- hcp Rh (0001), film thickness 8.8 Å: revPBE electronic density of states near the Fermi level (within about 0.2 eV) 2.208 states/eV per atom